CsAgUS3 [Cmcm]
functional: r2SCAN+rVV10 shifted to the HSE06 gap
refractive index at 589 nm (along a): 2.55
refractive index at 589 nm (along b): 2.17
refractive index at 589 nm (along c): 2.63

Sn<sub>2</sub>Zn<sub>3</sub>PtNi [P6<sub>3</sub>/mmc]
functional: r2SCAN
states at the Fermi level per eV per atom of its element (Ni 3d): 0.29
states at the Fermi level per eV per atom of its element (Pt 5d): 0.15
states at the Fermi level per eV per atom of its element (Zn 3d): 0.007
states at the Fermi level per eV per atom of its element (Sn 5s): 0.051
states at the Fermi level per eV per atom of its element (Sn 5p): 0.34